First-principles data

At the transition-state theory on rev-vdW-DF2//r2SCAN+rVV10 level, the reaction [C4H12NSi]* + Ru(tmm)(CO)3 → [C4H12NSi]Ru(tmm)(CO)2* + CO (Ru(tmm)(CO)3 = tricarbonyl(trimethylenemethane)ruthenium) at a full inhibitor layer of bis(dimethylamino)dimethylsilane (bound by SiMe2(NMe2)2 + H* → SiC4H12N* + C2H7N; 1.7 per nm²) on amorphous HfO2 surface with an OH density of 6.7 nm⁻² (1.19 nm² cell, gas at 10 Pa) (remark: not checked against measurements; an unconfirmed saddle; one patch of a glass that a learned potential made; with estimated vibrations) shows a log10 of the net rate per site in s⁻¹ at 150 °C, ignoring competing reactions of -21.2, a log10 of the net rate per site in s⁻¹ at 250 °C, ignoring competing reactions of -17.2 and a log10 of the net rate per site in s⁻¹ at 350 °C, ignoring competing reactions of -14.5.